First-principles data

Task: estimate the PET-OMat-S (machine-learned potential) result for PtNiGeSi in P21/m.
Answer: formation energy per atom -0.48 eV atom⁻¹

Q: What does PBE+D3(BJ) give for a sheet of Al2ZnP2I2 in Fmm2 (1 layer)?
A: The formation energy per atom is -0.31 eV atom⁻¹.

Task: estimate the DFT (LDA) result for ordered ZnS0.75Se0.25 in Pmm2 (remark: doubtful: it includes the strain energy of another functional's geometry).
Answer: formation energy per atom -0.82 eV atom⁻¹

Task: estimate the RPBE result for PdCo3GeSi3 in R3 (remark: doubtful: it includes the strain energy of another functional's geometry).
Answer: formation energy per atom -0.31 eV atom⁻¹

Q: What does PET-OMat-S (machine-learned potential) give for ordered Sc0.75In0.25N in C2/m?
A: The formation energy per atom is -1.39 eV atom⁻¹.

Q: What does DFT-PBEsol give for AlTi in P-6m2 (remark: doubtful: it includes the strain energy of another functional's geometry)?
A: The formation energy per atom is -0.25 eV atom⁻¹.
Experimentally, AlTi (δ) has a formation enthalpy of -73.9 kJ/mol.

Q: What does SevenNet-l3i5 (machine-learned potential) give for Fe2Mn in P-3m1?
A: The formation energy per atom is 0.02 eV atom⁻¹.

Q: What does MACE-MPA-0 (machine-learned potential) give for MoW2GeSi5 in Cm?
A: The formation energy per atom is -0.34 eV atom⁻¹.

Task: estimate the PET-OMAD-S (machine-learned potential) result for ReMoS4 in C2/m (remark: doubtful: it includes the strain energy of another functional's geometry).
Answer: formation energy per atom -0.69 eV atom⁻¹

Task: estimate the DFT-PBE result for WZrMo2Se8 in Pmm2 (remark: doubtful: it includes the strain energy of another functional's geometry).
Answer: formation energy per atom -0.70 eV atom⁻¹

Q: What does DFT-PBEsol give for rutile SnO2 in P42/mnm?
A: The formation energy per atom is -1.70 eV atom⁻¹.
Measurements on it find a formation enthalpy of -580 kJ/mol (rutile).

Task: estimate the DFT (LDA) result for a sheet of Ga5InTe6 in Cm (1 layer) (remark: doubtful: it includes the strain energy of another functional's geometry).
Answer: formation energy per atom -0.26 eV atom⁻¹

Task: estimate the PBE+D3 result for Sb2Se2Te in R3m (remark: doubtful: it includes the strain energy of another functional's geometry).
Answer: formation energy per atom -0.23 eV atom⁻¹

Task: estimate the DFT-r2SCAN result for ZnCdMgO3 in Cm.
Answer: formation energy per atom -1.89 eV atom⁻¹

Task: estimate the AM05 result for hexagonal CoBaO3 (remark: doubtful: it includes the strain energy of another functional's geometry).
Answer: formation energy per atom -1.97 eV atom⁻¹

Q: What does MACE-MPA-0 (machine-learned potential) give for beta-Sn3N4 in P63/m?
A: The formation energy per atom is 0.24 eV atom⁻¹.